Computed values

1. W2C (tungsten carbide) in Pbcn, no. 60, point defect Mo_W, 1 out of 16: DFT-HSE06 substitution energy -0.24 eV
2. intermetallic Au7In6Sn2 in R3, no. 146, point defect Ge_Sn (10-fold site), 1 out of 4: DFT-PBEsol substitution energy 0.15 eV